DFT results

hexagonal La2O3 [P-3m1], Ge substituting for La adjacent to N substituting for O (GeLa–NO), charge 0, on the O site with 4 La at 2.37 to 2.45 Å, atom: Ge with 1 N at 1.80 Å and 3 O at 1.81 to 1.87 Å, part of the defect by HSE06 ΔSCF on r²SCAN geometries (remark: such values missed their lab check) => core-level Ge 2p binding-energy shift (relative to Ge on La's site at charge +1) -0.79 eV